Formula	Space group	Theory	Formation energy [eV/atom]
K$_{2}$CdZnF$_{6}$	Fm-3m	DFT-r2SCAN	-2.77